DFT results

- ZrNbSi [No. 129]: DFT-r2SCAN mean energy of a set of vacancies 3.15 eV
- ZrSiSb [No. 129]: DFT-r2SCAN mean energy of a set of vacancies 2.49 eV
- NbMoNi3Si [No. 186]: DFT-r2SCAN mean energy of a set of vacancies 2.24 eV
- Y6Co2Zn [No. 71]: DFT-r2SCAN mean energy of a set of vacancies 1.42 eV
- Zr3Rh2CuSn3 [No. 44]: DFT-r2SCAN mean energy of a set of vacancies 2.46 eV
- Ti3Al [No. 139]: DFT-r2SCAN mean energy of a set of vacancies 2.33 eV
- Ti2NbTc3 [No. 65]: DFT-r2SCAN mean energy of a set of vacancies 2.53 eV
- Ca2Rh3Si [No. 166]: DFT-r2SCAN mean energy of a set of vacancies 1.47 eV
- Zr12Ni13Si11 [Pm]: DFT-r2SCAN mean energy of a set of vacancies 2.05 eV
- Hf3CuBe5 [No. 189]: DFT-r2SCAN mean energy of a set of vacancies 2.20 eV
- Ca2Hf3Ge4 [No. 62]: DFT-r2SCAN mean energy of a set of vacancies 1.80 eV
- NiCu7 [No. 225]: DFT-r2SCAN mean energy of a set of vacancies 1.18 eV
- Zr5Al13Ge2 [No. 82]: DFT-r2SCAN mean energy of a set of vacancies 0.74 eV
- TaNiAl [No. 63]: DFT-r2SCAN mean energy of a set of vacancies 2.65 eV
- Co2NiSi6 [P-3m1]: DFT-r2SCAN mean energy of a set of vacancies 1.87 eV
- Mg2RhCu3 [No. 194]: DFT-r2SCAN mean energy of a set of vacancies 1.19 eV
- Sc6AgPb [No. 187]: DFT-r2SCAN mean energy of a set of vacancies 1.28 eV
- LaNiSb [No. 194]: DFT-r2SCAN mean energy of a set of vacancies 1.85 eV
- LaTaNi2Si2 [No. 194]: DFT-r2SCAN mean energy of a set of vacancies 2.29 eV
- Os3AlSi2 [No. 164]: DFT-r2SCAN mean energy of a set of vacancies 1.83 eV
- Co6AlGe [No. 123]: DFT-r2SCAN mean energy of a set of vacancies 1.07 eV
- Mg3In4Ga [No. 139]: DFT-r2SCAN mean energy of a set of vacancies 0.38 eV
- Zr3Ge5 [Cmcm]: DFT-r2SCAN mean energy of a set of vacancies 0.93 eV
- Zr5Cu16Zn3 [No. 215]: DFT-r2SCAN mean energy of a set of vacancies 0.93 eV
- Sc2MoSi2 [Immm]: DFT-r2SCAN mean energy of a set of vacancies 1.96 eV
- YHf2Ir2 [No. 139]: DFT-r2SCAN mean energy of a set of vacancies 2.98 eV
- Zr5CuZn3 [No. 107]: DFT-r2SCAN mean energy of a set of vacancies 1.66 eV
- Fe3Co4Al [No. 229]: DFT-r2SCAN mean energy of a set of vacancies 2.03 eV
- NbMo3Co4Si4 [No. 5]: DFT-r2SCAN mean energy of a set of vacancies 1.95 eV